Calculated properties

compound & symmetry & case & functional & density of states within about 0.2 eV of the Fermi level [states/eV per atom] \\
\hline
CaCo$_2$SiP(100) surface & I4mm & 7.6 Å film & HSE06 & 0.380 \\